{"compound": "Sc12Ni5Sb", "space_group": "#71", "method": "DFT-r2SCAN", "states at the Fermi level per eV per atom of its element (Sc 3d)": 0.80, "states at the Fermi level per eV per atom of its element (Ni 3d)": 0.35, "states at the Fermi level per eV per atom of its element (Sb 5s)": 0.009, "states at the Fermi level per eV per atom of its element (Sb 5p)": 0.12}
{"compound": "TiVRhGa", "space_group": "#216", "method": "DFT-r2SCAN", "nearest neighbours (Ti–Rh) [Å]": 2.66, "nearest neighbours (Ti–V) [Å]": 2.66, "nearest neighbours (V–Ga) [Å]": 2.66}